According to HSE06 on r2SCAN geometries, a Zn atom (neighbours O at 1.96, 1.98, 2.02 and 2.02 Å; nearest metal Zn at 3.08 Å; 4.09 Å from the defect) at an O vacancy holding one H (charge 0; as H on metal; the missing O was bonded to 2 In and 1 Ga; nearest metals Ga at 1.8 Å, In at 2.0 Å, In at 3.0 Å, Zn at 3.1 Å and In at 3.8 Å) in low-density amorphous structure of InGaZnO4 at 4.75 grams per cubic centimetre (remark: a learned potential made the glass; this form is never the stable one in HSE06) has a net s spin on the atom (in its PAW sphere) of 0.001 electrons, a net p spin on the atom (in its PAW sphere) of 0.003 electrons and a net d spin on the atom (in its PAW sphere) of 0.003 electrons.